{"compound": "Cu2B2SeS3", "space_group": "C2, monoclinic", "method": "r²SCAN", "formation enthalpy [eV per atom]": -0.37}
{"compound": "MgIn5S8", "space_group": "F-43m, cubic", "method": "r²SCAN", "formation enthalpy [eV per atom]": -0.86}
{"compound": "Zr3ON", "space_group": "C2/m, monoclinic", "method": "r²SCAN", "formation enthalpy [eV per atom]": -1.90}
{"compound": "Zr3N2", "space_group": "R-3c, rhombohedral", "method": "vdW-DF-cx", "formation enthalpy [eV per atom]": -1.61}
{"compound": "Fe6Ga2Al", "space_group": "C2/m, monoclinic", "method": "r²SCAN", "formation enthalpy [eV per atom]": -0.12}
{"compound": "anti-ThCr2Si2-type Gd2BiO2", "method": "r²SCAN", "formation enthalpy [eV per atom]": -2.87}
{"compound": "Ti5CuBi3", "space_group": "P63/mcm", "method": "r²SCAN", "formation enthalpy [eV per atom]": -0.22}
{"compound": "Ho5CuS4", "space_group": "I4/m, tetragonal", "method": "r²SCAN", "formation enthalpy [eV per atom]": -1.86}
{"compound": "V3Si", "space_group": "P42/n, tetragonal", "experiment": "V3Si (cubic, Pm-3n): formation enthalpy = -154.9 kJ/mol", "method": "r²SCAN", "formation enthalpy [eV per atom]": -0.38}
{"compound": "Zn3CoFe8O16", "space_group": "R3m, rhombohedral", "method": "r2SCAN+U", "formation enthalpy [eV per atom]": -1.68}
{"compound": "V5P2N", "space_group": "Pbam, orthorhombic", "method": "r²SCAN", "formation enthalpy [eV per atom]": -0.98}
{"compound": "Cu2Se3", "space_group": "Pmma, orthorhombic", "method": "r²SCAN", "formation enthalpy [eV per atom]": -0.10}